Computed values

Calculations on ScB$_{3}$C$_{3}$ in P$\bar{6}$2m, no. 189 with r²SCAN yield a shear modulus of 106 GPa and a Young's modulus of 263 GPa.
With PBEsol, we obtain for Zr$_{2}$Ge in I4/mmm, no. 139 a shear modulus of 64 GPa and a Young's modulus of 165 GPa.